Calculations on ZrRhPdAl (F-43m) with r²SCAN yield a small-sphere absorption in water over the 400–700 nm range of 13 μm²/μm³ and a small-sphere absorption in water over the 700–1350 nm range of 8.8 μm²/μm³. Calculations on Al2SrS4 (Fddd) with r²SCAN yield a mean Sr Bader volume of 19.4 Å^3, a mean Al Bader volume of 5.2 Å^3 and a mean S Bader volume of 33.3 Å^3.